| crystal | space group | case | method | remark | result |
|---|---|---|---|---|---|
| IrF₅ adspecies on the Si-terminated (011) surface of IrSi (cell axes b < a < c) | - | - | rev-vdW-DF2 | some starts fell apart, so it may be short-lived | shortest bond from adsorbate Ir to surface Ir 2.67 Å; shortest bond from adsorbate Ir to surface Si 2.86 Å; shortest bond from adsorbate F to surface Si 1.71 Å; longest Ir-F bond length within the adsorbate 2.18 Å |
| amorphous In-Ga-Zn oxide (In:Ga:Zn = 2:1:3) | - | In atom (bonded to 5 O at 2.01 to 2.32 Å), defect-free, quenched sample 2 | r2SCAN with semicore states | such values missed their lab check, which had only other elements; a learned potential made the glass | quadrupole coupling C_Q of ¹¹⁵In 258 MHz |
| Si(100)-(2×1), with one H on each dimer atom | - | reaction Si-H* + HfCpCl3 → Si-HfCl3* + CpH (HfCpCl3 = trichloro(cyclopentadienyl)hafnium), 1.18 nm² cell | rev-vdW-DF2//r2SCAN+rVV10 | not checked against measurements | reaction energy (from the separated reactants to the adsorbed products) 1.00 eV; reaction energy (from the separated reactants to the separated products) 1.36 eV; desorption energy of the gaseous product 0.36 eV |
| wurtzite AlN alloyed with Be and Ge at 4.17% and 4.17% of the cation sites, respectively | - | stress-free, Al₄₄Be₂Ge₂N₄₈ SQS supercell, one configuration | hybrid DFT (HSE06) | the same calculation in r2SCAN+rVV10 missed its lab check | electromechanical coupling kt² 6.4 % |
| the reaction CH2* → CH* + H* on Si-terminated CoSi2(111) precovered with 16.1 Si per nm² | - | 1.12 nm² cell | harmonic transition-state theory on r2SCAN+rVV10//rev-vdW-DF2 | the same calculation in rev-vdW-DF2 missed its lab check on clean surfaces' barriers | log10 of the forward rate constant in s⁻¹ (200 °C) -4.5; log10 of the forward rate constant in s⁻¹ (300 °C) -1.4; log10 of the forward rate constant in s⁻¹ (400 °C) 0.8; log10 of the backward rate constant in s⁻¹ (300 °C, per site at unit coverages) 2.4 |
| reaction Ta((CH3)3CN)(N(CH3)2)3* → Ta(N(CH3)2)3* + (CH3)3CN* on Si-terminated TaSi2(10-12) | - | - | rev-vdW-DF2 | this method missed its lab check | activation barrier from the adsorbed reactant 1.12 eV; energy of the transition state relative to the gas-phase reactant -1.18 eV |
| gas-phase dissociation ZrCl4(NCMe) → ZrCl4 + MeCN | - | NCMe: acetonitrile | r2SCAN-D4//ωB97X-D3(BJ) | not checked against measurements | bond dissociation energy at 0 K 0.71 eV |
| conversion of aqueous [Zn(H₂O)₆]²⁺ to [Zn(C₃H₆NO₃)(H₂O)₄]⁺ with uptake of one C₃H₆NO₃⁻ and loss of 2 H₂O | - | ligand, in any protonation state: L-serinate | DLPNO-CCSD(T)/CBS//B3LYP-D4 plus ωB97M-V/SMD solvation with no outer waters | the same calculation in ωB97M-V/SMD missed its lab check; the method's mean absolute error on like measurements is 9.5 log units | log10 of the binding constant at 25 °C 12.9 |
| Zr₅InPb₃ | P6₃/mcm, hexagonal | DFT-r2SCAN optimised crystal structure | DFT (PBEsol) | - | product ρλ of resistivity and mean free path (constant mean free path, along a) 38.0 ×10⁻¹⁶ Ω m²; product ρλ of resistivity and mean free path (constant mean free path, along c) 13.9 ×10⁻¹⁶ Ω m²; product ρλ of resistivity and mean free path (constant mean free path, from the conductivity's mean over directions) 24.0 ×10⁻¹⁶ Ω m² |
| W(C₂H₅)F₃* → W(C₂H₅)F₂* + F* on W(110) | - | - | RPBE//rev-vdW-DF2 | this method puts whole depositions too far uphill | reaction energy (each species adsorbed separately) -0.20 eV |
| amorphous In-Ga-Zn oxide (In:Ga:Zn = 1:1:4) | - | O atom (bonded to 1 In, 1 Ga and 2 Zn; 3.83 Å from the defect) at interstitial H (charge -1; as H on metal; nearest metals Ga at 1.5 Å, Ga at 2.3 Å, Zn at 2.5 Å, Zn at 3.0 Å and Ga at 3.1 Å) | HSE06 on r2SCAN geometries | such values missed their lab check; a learned potential made the glass; usually not the lowest form at this charge | quadrupole coupling C_Q of ¹⁷O 2.49 MHz |
| gaseous MoBr⁻ | - | septet, anion of: molybdenum monobromide | B2GP-PLYP-D3(BJ)//ωB97X-D3(BJ) | the quintet is spin-contaminated, so the true gap may differ much | electronic energy of the quintet relative to the septet 0.27 eV |